First-principles data

[r²SCAN] TiTaP3O12 [R3c]: abs(CQ) for Ta = 398 MHz, frequency of the uppermost Ta NQR line = 85.3 MHz, Vzz at the P nucleus = -2.08 ×10²¹ V/m², P quadrupolar asymmetry parameter ηQ = 0.32